DFT results

crystal	theory	remark	Δ‡S at 298 K and 1 bar (singlet PES, referenced to separated reactants) [J/(mol K)]	zero-point energy correction to the activation enthalpy from separated reactants (singlet pathway) [kJ/mol]
gas-phase oxidative addition MoCp2 + SiH2Cl2 → MoH(SiHCl2)Cp2	ωB97X-D3(BJ)	spin-contaminated	-184.7	3.5